formula, system, functional, remark, electronic energy of reaction [eV], Gibbs free energy of reaction at 200 °C and 1 bar partial pressure of each gas [eV], Gibbs free energy of reaction at 300 °C and 1 bar partial pressure of each gas [eV], Gibbs free energy of reaction at 400 °C and 1 bar partial pressure of each gas [eV]
reaction Ir(MeCp)(cod)(g) + 14 NH3(g) → Ir(s) + 14 HCN(g) + 47/2 H2(g), "cod: 1,5-cyclooctadiene", optB88-vdW//rev-vdW-DF2, "this method missed its lab check, putting depositions too far uphill", 28.58, 8.48, 5.42, 2.31
reaction 2 MoOF4(g) + 3/2 N2H4(g) → Mo(s) + MoO2F2(g) + 3/2 N2(g) + 6 HF(g), -, r2SCAN+rVV10//rev-vdW-DF2, "this method missed its lab check, putting depositions too far uphill", 2.17, -1.50, -2.19, -2.89
reaction 1/2 [RhCl(PF3)2]2(g) + 1/2 HCOOH(g) → Rh(s) + 2 PF3(g) + 1/2 CO2(g) + HCl(g), -, rev-vdW-DF2, "this method missed its lab check, putting depositions too far uphill", 1.06, -0.98, -1.35, -1.72
the reaction Ru(acac)3(g) + 9 (CH3)2NNH2(g) → Ru(s) + 9 CH3NCH2(g) + 9 HCN(g) + 6 CO(g) + 39/2 H2(g), acac: acetylacetonate, optB88-vdW//rev-vdW-DF2, "this method missed its lab check, putting depositions too far uphill", 24.29, -4.64, -9.47, -14.35